Simulation summary

Q: What does DFT-r2SCAN give for Pd5Tl3 (Cmcm)?
A: The density is 12.92 g/cm³, the energy above competing phases is 11 meV/atom, the cohesive energy is 3.60 eV/atom and the states at Fermi level is 0.35 per eV per atom.

Q: What does DFT-r2SCAN give for Ti3Cu2O (P4132, cubic)?
A: The surface energy of the lowest termination of the easiest face is 1.74 J/m² and the work function of the lowest termination of the easiest face is 3.66 eV.

Task: estimate the r2SCAN+U result for Sr7CrTa4V4O24 (P1, triclinic).
Answer: density 6.65 g/cm³

Task: estimate the r2SCAN+U+rVV10 result for Mn2FeNbO6 (R3, rhombohedral).
Answer: shear modulus 69 GPa and Young's modulus 183 GPa

Q: What does DFT-r2SCAN give for the (1 0 0) Ti4WGe5Sb5 surface (Fmmm, orthorhombic)?
A: The surface energy is 0.7 J/m².

Q: What does DFT-r2SCAN give for Cs3SbS4 (cesium thioantimonate(V)) (Pnma, orthorhombic)?
A: The net magnetic moment is 0.0 μB per atom.

Q: What does DFT-r2SCAN give for LaAsN2 (P21/c, monoclinic)?
A: The bulk modulus is 97 GPa.

Q: What does DFT-r2SCAN give for Ti3Ta2V4C6 (C2/m)?
A: The density is 7.71 g/cm³, the energy above competing phases is 21 meV/atom, the cohesive energy is 7.05 eV/atom and the states at Fermi level is 0.26 per eV per atom.

Task: estimate the DFT-r2SCAN result for Y2Ni2Sn (Immm, orthorhombic).
Answer: formation energy -0.6 eV per atom

Q: What does DFT-r2SCAN give for the (0 0 1) TaNi surface (P4/nmm, tetragonal) (spin-paired calculation)?
A: The work function is 4.9 eV.

Q: What does DFT-r2SCAN give for TiTcGe (P-62m)?
A: The net magnetic moment is 0.0 μB per atom.

Q: What does r2SCAN+rVV10 give for Ce2MnN3 (Immm, orthorhombic)?
A: The net magnetic moment is 0.0 μB per atom.